r2SCAN on r2SCAN+rVV10 geometries gives a surface Mo atom (bonded to 10 Mo, and to Cl and Mo of the adsorbate; level with the adsorbate-free surface's top heavy atom; one of 2 alike) beside intact adsorbed MoCl5 on bare Mo(110) (coverage 0.89 per nm²) (remark: may be in another magnetic state; at best metastable, as a reacted form is lower) a net Bader charge of the molybdenum atom in the ground state of 0.15 e and a net Bader charge of the core-ionized molybdenum atom, core-hole charge included of -0.31 e.